Simulation summary

At the r²SCAN+U+rVV10 level, KMo2Br11 (space group P-1) shows a volume of 29.4 Å³ per atom.
According to r2SCAN, YMgZn17 (space group R3m) has a computed band gap of 0.00 eV.